First-principles data

Crystal; Symmetry; Case; Functional; Remark; Surface energy σ [J/m2]; experiment
PtCuO2; Pmna; (110) surface, 8.2 Å film; DFT (PBE); doubtful: it includes the strain energy of another functional's geometry; 1.16; -
rutile-type zirconium dioxide (001); P4₂/mnm; 8.1 Å film; MACE-MPA-0 (machine-learned potential); -; 1.73; ZrO2 (monoclinic, P21/c): mean surface energy = 1.9 J/m² (surface enthalpy, derived from experimental data)
ordered GaP₀.₆As₀.₄ (100); I-4m2; 7.9 Å film; MACE-MPA-0+D3(BJ) (machine-learned potential); -; 0.91; -
zinc-blende gallium arsenide (110); -; 8.1 Å film; SCAN; doubtful: it includes the strain energy of another functional's geometry; 0.71; surface energy = 0.87 J/m² ((110) face, fracture energy, fracture experiments)
rutile zinc fluoride (001); P4₂/mnm; 4.7 Å film; SevenNet-0 (machine-learned potential); -; 0.69; -
Zn4SSe2Te; P3m1; (11-20) surface, 4.0 Å film; MACE-MPA-0 (machine-learned potential); -; 0.18; -
WCo₃ (111); Pm-3m; 6.2 Å film; DFT (PBE); -; 2.71; -
ordered In₀.₅Sc₀.₅N (11-20); P3m1; 5.3 Å film; AM05; doubtful: it includes the strain energy of another functional's geometry; 1.54; -
NbRu₂Al (110); Fm-3m; 6.4 Å film; SevenNet-l3i5 (machine-learned potential); -; 2.28; -
B2 ScCu (110); Pm-3m; 9.2 Å film; DFT (PBE); -; 1.27; -
Li₉Al₄ (100); P-1; 8.7 Å film; DFT (PBE); -; 0.91; -
α-gadolinium (0001); -; 8.5 Å film; DFT (PBE); doubtful: it includes the strain energy of another functional's geometry; 0.90; -
CuPt-ordered GaP₀.₅As₀.₅ (11-20); -; 8.0 Å film; RPBE; doubtful: it includes the strain energy of another functional's geometry; 0.53; -
MgS (magnesium sulfide); P6₃mc; (10-10)-oriented surface, 7.0 Å film; MACE-MPA-0+D3(BJ) (machine-learned potential); -; 0.78; -
CoCuTe₄ (001); P2₁/c; 9.5 Å film; DFT (PBE); doubtful: it includes the strain energy of another functional's geometry; 0.31; -
CaLiAs (10-10); P-62m; 6.2 Å film; PET-OMat-S (machine-learned potential); -; 0.88; -